Simulation summary

| Compound | Symmetry | Functional | Shortest distance from N to its first shell of neighbours [Å] | Longest distance from N to its first shell of neighbours [Å] |
|---|---|---|---|---|
| N3NbTi2 | C2/m | LDA | 2.071 | 2.152 |
| AlGaIn2N8Sc4 | Cm | PBEsol | 2.096 | 2.341 |